With PBEsol, we obtain for tetragonal ordered Al0.2Ga0.8As [I-4, No. 82] (remark: doubtful) an average high-frequency dielectric constant of 13.46 and an isotropically averaged refractive index n(λ → ∞) of 3.669.
With LDA, we obtain for CsBa2PCl2 [P-6m2] (remark: doubtful) an average high-frequency dielectric constant of 5.041 and an isotropically averaged refractive index n(λ → ∞) of 2.245.